{"compound": "FeHoO3", "space_group": "Pnma", "method": "Boltzmann equation in r²SCAN", "remark": "without scattering by spins", "lattice thermal conductivity anisotropy ratio κ_max/κ_min at 300 K (BTE, r2SCAN)": 1.11, "300 K lattice thermal conductivity (LTC) in the lowest-κ direction from r2SCAN Boltzmann transport calculations [W m⁻¹ K⁻¹]": 4.59, "mean κ_lat at T = 300 K obtained by solving the phonon Boltzmann equation with r2SCAN force constants [W m⁻¹ K⁻¹]": 4.86, "isotropically averaged lattice contribution to the thermal conductivity for a crystallite size of 20 nm at 300 K (DFT, r2SCAN) [W m⁻¹ K⁻¹]": 2.37}